First-principles data

When ordered InP0.75As0.25 (space group Amm2, #38) is calculated with r2SCAN, the atomic volume is 26.4 Å³/atom.
We ran MACE-MPA-0 (machine-learned potential) on Al5GaN3P3 (space group Cm, #8) and found that its minimum optical phonon frequency ω_min at the Γ point (imaginary modes negative) is 79.21 1/cm.
We ran PET-OMat-S (machine-learned potential) on ordered Cd0.25Zn0.75S (space group Pm, #6) ((100)-plane biaxial strain: -2.4%, cell clamped out of plane) and found that its elastic strain energy is 12.18 meV per atom and its half-trace of the in-plane stress tensor (compression negative) is -3.960 GPa.
We ran HSE06 on ordered Ge0.75Si0.25 (space group P3m1, #156) and found that its calculated E_g is 0.58 eV.